DFT results

At the BEEF-vdW level, cubic GaNiMnV [F-43m] (remark: doubtful: it includes the strain energy of another functional's geometry) shows an enthalpy of mixing ΔH_mix from the Fm-3m end members VMn2Ga and VNi2Ga of 29.24 meV/atom.